Calculated properties

* SrCu$_{2}$(SeO$_{3}$)$_{2}$Cl$_{2}$ (100) (P2$_{1}$), O-terminated, with SrSeCl beneath, from the bulk band edges: hybrid DFT (HSE06) valence band maximum below the vacuum level 8.11 eV
* InGa$_{2}$Sb$_{3}$ (Cc), In$_\text{Ga}$, at (0.5, 0.25, 1.0) on Wyckoff site 4a, growth optimized to form this defect: r2SCAN+rVV10 with HSE06 band edges formation energy at the VBM for charge state 0 0.05 eV
* CsRb$_{2}$CdH$_{5}$ (I4/mcm), Cr$_\text{Cd}$: hybrid DFT (HSE06) (remark: further charges may be stable) (+/0) CTL above the VBM 0.36 eV, donor ionization energy (+/0) 3.42 eV, acceptor ionization energy (0/−) 2.59 eV, (0/−) CTL below the CBM 1.19 eV
* Mg$_{3}$Te$_{2}$Se (Cc), Mg$_\text{i}$, under the most favorable growth conditions for the defect: r2SCAN+rVV10 with HSE06 band edges (remark: further charges may be stable) formation energy for E$_{F}$ in the middle of the band gap 0.62 eV
* MgHgS2 (Cm), (10-1) surface, ending in S over MgHgS and, on the other side, ending in MgHgS2 over MgHgS: DFT (r2SCAN) surface energy averaged over both terminations 0.39 J m-2, filled surface-state position with respect to the VB maximum 0.27 eV, directionally averaged mean tensile surface stress f 0.0 N/m
* Ba$_{4}$Ga$_{2}$O$_{7}$ (P2$_{1}$/c), Vac$_\text{Ga}$, 4e (0.07, 0.07, 0.2): r2SCAN with HSE06 band edges acceptor ionization energy (0/−) 1.61 eV, (0/−) CTL below the CBM 3.43 eV, (−/3−) CTL above the VBM 2.33 eV, (−/3−) CTL below the CBM 2.72 eV
* CuMg$_{4}$O$_{5}$ (001) (I4/mmm), MgO-terminated, with CuO beneath: DFT (r2SCAN) work function φ 3.20 eV
* spinel ZnCr$_{2}$Se$_{4}$, Cr–Zn antisite pair, charge: 0: DFT (r2SCAN) ΔE for site exchange of a nearby atom pair 1.94 eV
* indium(III) formate (P6$_{3}$), Vac$_\text{H}$, Wyckoff 6c, x = 0.2, y = 0.7, z = 0.79: hybrid DFT (HSE06) (+/−) CTL above the VBM 3.94 eV, (+/−) CTL below the CBM 2.86 eV
* Co$_{3}$Ni$_{8}$ (113) (C2/m), Co$_{3}$Ni$_{8}$-terminated, with Co$_{3}$Ni$_{8}$ beneath: DFT (r2SCAN) direction-averaged surface stress (tensile positive) 2.2 N/m
* Ba$_{6}$PdP (C2/m): r2SCAN+rVV10 repeat distance per layer in the bulk 6.95 Å, minimum interatomic separation between neighbouring layers 4.79 Å
* GeVO$_{4}$ (110) (I4$_{1}$md), terminated by 2 O, with GeV beneath: r2SCAN+U vertical relaxation of surface oxygen (negative towards the centre of the slab) 0.09 Å
* monoclinic hafnium dioxide, nearest-neighbor Ba$_\text{Hf}$–S$_\text{O}$ pair: PBE0 (remark: the host may rearrange around Ba_Hf(0)) pair binding energy for Ba$_\text{Hf}$ (q = 0) + S$_\text{O}$ (q = +2) -> (Ba$_\text{Hf}$–S$_\text{O}$) (q = +2) (positive means attraction) 3.60 eV
* Cu$_{2}$BeSnS$_{4}$ (103) (I-42m), terminated by half a plane of Cu, with S beneath, from the bulk band edges: hybrid DFT (HSE06) valence band maximum below the vacuum level 5.76 eV
* RbNaTiO$_{3}$ (010) (C2/c), Rb-terminated, with O beneath: DFT (r2SCAN) vertical relaxation of surface rubidium (negative towards the centre of the slab) -0.12 Å
* Sr$_{13}$Si$_{14}$O (100) (C2/m), terminated by 2 Sr, with Sr beneath: DFT (r2SCAN) direction-averaged surface stress (tensile positive) 0.8 N/m
* mcbirneyite (copper(II) orthovanadate), (001) facet, O-terminated, with O and Cu beneath: DFT (r2SCAN) m$_{loc}$ of the uppermost Cu sites 0.61 μ_B
* Y(CN2)F (P21/m), S on F's site: r2SCAN with HSE06 band edges ZPL (e⁻ capture at q = 0) 2.81 eV, lattice relaxation energy for electron capture by the 0 charge state 1.21 eV, mean phonon energy ħω for electron capture at q = 0 72 meV, lower-bound estimate of the Huang–Rhys parameter S for electron trapping in charge state 0 16.7, classical energy barrier to non-radiative electron capture by the defect in charge state 0 0.53 eV, PL peak position for radiative electron capture by the 0 charge state 1.60 eV
* MgGa$_{2}$SnAs$_{4}$ (101) (I-42m), terminated by half a plane of Mg, with As beneath: r2SCAN+rVV10 vertical relaxation of surface magnesium (negative towards the centre of the slab) -0.63 Å
* InAlN2 (Pna21), N on Al's site: r2SCAN with HSE06 band edges ZPL (e⁻ capture at q = +2) 1.83 eV, lattice relaxation energy for electron capture by the +2 charge state 1.95 eV, mean phonon energy ħω for electron capture at q = +2 13 meV, lower-bound estimate of the Huang–Rhys parameter S for electron trapping in charge state +2 145.6, classical energy barrier to non-radiative electron capture by the defect in charge state +2 0.00 eV
* MgCd2Se2S (Cmc21), neutral S vacancy, S-rich: r2SCAN+rVV10 energy of formation 3.54 eV
* spinel NiRh$_{2}$S$_{4}$, neutral Vac$_\text{Ni}$, Ni-rich growth conditions: DFT (r2SCAN) unrelaxed formation energy E$_{f}$ 1.76 eV, total moment difference (final − initial) 0.5 μ_B
* SrCuSF (102) (P4/nmm), CuF-terminated, with SrS beneath: DFT (r2SCAN) surface energy γ 0.55 J m-2
* In3AlSb4 (P-43m), (210) surface, ending in half a plane of In over Sb, from the bulk band edges: hybrid DFT (HSE06) valence band maximum below the vacuum level 4.78 eV